amorphous SiO2 with 4.1 OH/nm², band of the bend of CH bonded to two C and Hf (mixed with the C-C stretch of CH bonded to two C and Hf; the 4th highest in wavenumber of 6 such; 2 modes per cell) at the reacting site after the step O-H* + (O)2Hf(C5H5)(NMe2)* → (O)3Hf(C5H5)* + HNMe2 (earlier: HfCp(NMe2)3 binds at O-H and loses NMe2 as HNMe2, then the grafted group loses NMe2 as HNMe2 to another O-H), supercell cross-section 1.5 nm²; rev-vdW-DF2 (remark: not checked against measurements; one small patch, and a learned potential made the glass; the product may have lower forms); surface-normal component of the infrared intensity per cell 8.4 km/mol